First-principles data

- Ru(0001), with a full layer of H in fcc hollows, surface Ru atom (bonded to 4 H and 9 Ru; 0.1 Å above the adsorbate-free surface's top heavy atom) beside adsorbed atomic N, coverage 0.99 per nm²: r2SCAN+rVV10 (remark: at best metastable, as a reacted form is lower; a bond of the surface opens) length of the shortest ruthenium–hydrogen bond 1.59 Å, maximum Ru–H bond length 1.81 Å, shortest Ru–Ru bond length 2.70 Å, maximum Ru–Ru bond length 2.75 Å